Simulation summary

compound	symmetry	system	theory	remark	result
In4AgSr (1 1 2) surface	Cmcm	-	r2SCAN	-	work function 3.8 eV
cristobalite-like GeSe2	I-42d	-	phonons at Γ and the response to a field (r2SCAN+rVV10)	-	static permittivity, as AMSET was given it 9.8; polar phonon's effective energy 21 meV
Ir2Mg3Y4 (1 0 0) surface	P2/m	-	LDA	-	surface energy 0.9 J/m²
In4Co2Tc (1 1 3) surface	P4/mmm	-	r2SCAN	-	work function 4.1 eV
Sn3Sr2O8	C2/m	-	r2SCAN	-	density 5.64 g/cm³; energy above competing phases 20 meV/atom; cohesive energy 5.10 eV/atom
YScSe3	Cmcm	-	DD-RSH-CAM with spin-orbit coupling	-	calculated band gap 1.0 eV
orthorhombic Mo3Lu2O12 (1 0 0) surface	-	-	r2SCAN	-	ionization energy 8.3 eV
Ta3HfC4	Cmmm	wavelength: 633, thickness: 10	PBEsol, for the best-conducting or the mean polarisation	above a zero of ε1 at 2.31 eV that is too damped to count	energy of the lowest plasmon for the best-conducting or the mean polarisation 22.49 eV